Calculated properties

Task: estimate the WC result for Ta3Ru3Pd2 intermetallic [Pmmm] ((100) in-plane biaxial strain of -1.5%).
Answer: density of electronic states g(E) within roughly 0.2 eV on either side of the Fermi level 0.738 states/eV per atom

Task: estimate the DFT (LDA) result for Mo4IrRhCu2 intermetallic [P4/mmm].
Answer: density of electronic states g(E) within roughly 0.2 eV on either side of the Fermi level 1.149 states/eV per atom

Task: estimate the MS-PBEl result for Mg3La4Sn intermetallic [R-3m] (in the unit cell of Mg3Y4Sn).
Answer: density of electronic states g(E) within roughly 0.2 eV on either side of the Fermi level 0.831 states/eV per atom

Q: What does hybrid DFT (HSE06) give for SrZn6 intermetallic [P4/mmm]?
A: The density of electronic states g(E) within roughly 0.2 eV on either side of the Fermi level is 0.400 states/eV per atom.